O in the asymmetric 52.2° Σ75 GB with boundary planes (3 -4 0) and (2 -11 10) in CsCl-structure RuAl (lowest-energy structure located, 1.5 solutes per nm²) was studied in PBEsol (remark: not checked against measurements), where its segregation energy from its most stable site in bulk RuAl (negative if bound) (mean per solute atom) equals -1.86 eV.